Calculated properties

According to PBEsol+D3(BJ)-ATM, Al₃InPAsSb₂ in Amm2 has a conduction-band effective mass of 0.16 m₀.

At the rVV10 level, Hf₄PtS₆Se₄ in P3m1 shows a conduction-band effective mass of 0.60 m₀.

According to r²SCAN+SOC, Cs₂GeF₄Br₂ in I4/mmm has a conduction-band effective mass of 0.65 m₀.

According to r²SCAN+D3(BJ)-ATM, NaCaAt₃ in P6₃/mmc has a conduction-band effective mass of 0.28 m₀.